Calculated properties

crystal  symmetry  method  E_surf [J m-2]
Tm5Rh4Ge10(210) slab  P4/mbm, tetragonal  r²SCAN  1.41
Gd3AlO6(001) slab  P-1, triclinic  r²SCAN  1.01